DFT results

compound; symmetry; case; theory; remark; result
magnesium oxide; -; magnesium-site vacancy (V_Mg), minimum-energy configuration at every charge state; HSEsol; not checked against measurements; "relaxation volume (charge -2, Fermi level at the valence band top) 4.3 Å³; relaxation volume (charge -2, Fermi level at the conduction band bottom) -16.0 Å³; slope of the formation energy with tensile biaxial strain in the (001) plane (charge -2, Fermi level at the valence band top) -65 meV/%; slope of the formation energy with tensile strain under uniaxial stress along [110] (charge -2, Fermi level at the valence band top) -30 meV/%"
gas-phase reaction SbH2Me → SbH + CH4; -; -; PBE0-D3(BJ); -; "magnitude of the transition state's imaginary frequency 1202 cm-1; Sb-H distance in the transition state (breaking bond) 1.770 Å; Sb-C distance in the transition state (breaking bond) 2.427 Å; C-H distance in the transition state (forming bond) 1.463 Å"
the reaction CHCHC* → CCHC* + H* on Rh(111); -; -; harmonic transition-state theory on RPBE//rev-vdW-DF2; -; "log10 of the forward rate constant in s⁻¹ (200 °C) 5.8; log10 of the forward rate constant in s⁻¹ (300 °C) 7.1; log10 of the forward rate constant in s⁻¹ (400 °C) 8.0; log10 of the backward rate constant in s⁻¹ (300 °C, per site at unit coverages) 8.6"
amorphous multicomponent oxide with In, Ga and Zn cations in a mole ratio of 3:2:1; -; "O atom (of a hydroxyl; neighbours In at 2.04 Å (which has 5 O), In at 2.16 Å (6 O); H at 0.984 Å; 0.98 Å from the defect) at interstitial H (charge -1; as a hydroxyl; nearest metals In at 2.6 Å, In at 2.7 Å, In at 2.9 Å, In at 2.9 Å and Ga at 3.2 Å)"; r2SCAN meta-GGA; "not checked against measurements; a learned potential made the glass; it may ionize in a larger cell; metals trap two of the electrons, and in HSE06 such forms are almost never as stable as charge +1; without the cell's charged background, about 0.2 eV higher per unit of positive charge; with the core hole its sign may differ"; "initial-state O 1s binding-energy shift (relative to its element's mean in the defect-free film) 0.58 eV; initial-state O 1s binding-energy shift (relative to the same atom without the defect) 0.73 eV"
the reaction MoBr4(g) → Mo(s) + 2 Br2(g); -; -; ωB97M-V with measured sublimation enthalpies; this method missed its lab check; reaction enthalpy at 298 K 1.85 eV
gaseous acetaldehyde (MeCHO); -; O atom (bonded to C), isolated-molecule calculation; r²SCAN ΔSCF on r²SCAN+rVV10 geometries; -; "core-level O 1s binding energy (from the vacuum level, calibrated to one measured line) 538.45 eV; core-level O 1s binding-energy shift (relative to O bonded to 2 H in gaseous H2O) -1.45 eV; initial-state part of the O 1s shift (relative to O bonded to 2 H in gaseous H2O) -0.06 eV; final-state (screening) part of the O 1s shift (relative to O bonded to 2 H in gaseous H2O) -1.39 eV"
Cl at the coincidence boundary between Ir (111) and TiN (001); -; 1 solute per 1.02 nm², 16:11 surface unit cell match, twist angle 4.3°, TiN strain 3.6% and 0.3%; RPBE; "the same calculation in r2SCAN missed its lab check; an idealized interface, with no sites tried inside the TiN"; Rice-Wang change in the work of separation per solute atom (negative if embrittling) (solute on the Ir fracture surface) -3.68 eV
wurtzite BeO; P63mc; La on Be's site; r2SCAN meta-GGA; the spin is unsure; "unpaired electrons (charge +1) 0.0; unpaired electrons (charge 0) 1"
the reaction W(CH3)6(g) + Si2H6(g) → WSi2(s) + 3 H2(g) + 6 CH3(g); -; -; ωB97M-V with measured sublimation enthalpies and rev-vdW-DF2's formation energy of the solid; this method missed its lab check; reaction enthalpy at 298 K 4.86 eV
SiMe3Cl adsorbed on a free monolayer of WS2; -; coverage 0.72 per nm², intact; RPBE-D3//r²SCAN+rVV10; not checked against measurements; adsorption energy (negative if bound) -0.45 eV
amorphous InGaZnO4 (cooled at 270 K/ps); -; Ga atom (bonded to 4 O at 1.80 to 1.91 Å) (the higher in coupling of 2 such), defect-free, quenched sample 7; r²SCAN with semicore states; "such values missed their lab check; a learned potential made the glass"; quadrupole coupling C_Q of ⁷¹Ga 26.2 MHz
a free-standing (100) film of 6 cation layers cut from polar orthorhombic (Pca21) Hf0.5Zr0.5O2; -; polar axis c, Hf and Zr in alternate planes, 1×2 cell, bare; r²SCAN+rVV10; not checked against measurements; "mean bond length in cation layer 1 (counted from the polarization's positive face) 2.052 Å; mean bond length in cation layer 2 (counted from the polarization's positive face) 2.113 Å; mean bond length in cation layer 3 (counted from the polarization's positive face) 2.127 Å; mean bond length in cation layer 4 (counted from the polarization's positive face) 2.128 Å; mean bond length in cation layer 5 (counted from the polarization's positive face) 2.115 Å; mean bond length in cation layer 6 (counted from the polarization's positive face) 2.050 Å"
wurtzite AlN with B on 16.7% of the cation sites; -; (0001) film at -3% biaxial strain, one quasi-random Al40B8N48 cell, single domain; r²SCAN+rVV10; "not checked against measurements; linear only in small strains"; "piezoelectric constant e31 -0.80 C/m²; piezoelectric constant e15 -0.48 C/m²; piezoelectric constant e31,f of a clamped film -0.68 C/m²"
rock salt GaN with Y on 33.3% of the cation sites; -; stress-free, one quasi-random Ga32Y16N48 cell; HSE06 on r²SCAN+rVV10 geometries; the same calculation in r2SCAN+rVV10 missed its lab check; energy relative to the wurtzite phase 454.9 meV per formula unit
gaseous Hf(iPr)Cl3⁻; -; doublet, anion of: trichloro(isopropyl)hafnium; ωB97X-D3(BJ); -; "Hirshfeld charge on the Hf atom 0.38 e; Hirshfeld charge on the isopropyl ligand -0.38 e; Hirshfeld charge on each Cl atom -0.33 e; Hirshfeld spin population on the Hf atom 0.83; Hirshfeld spin population on the isopropyl ligand 0.06; Hirshfeld spin population on each Cl atom 0.04"
anatase TiO2 with 2 Gd for Ti and 1 O vacancy in 16 formula units; -; lowest arrangement found, stress-free, space group P1; r²SCAN+rVV10; "not checked against measurements; the anatase cell is probably only metastable"; "effective coordination number of Ti 5.5; largest displacement of Ti from its ideal site 0.40 Å; largest displacement of O from its ideal site 0.65 Å"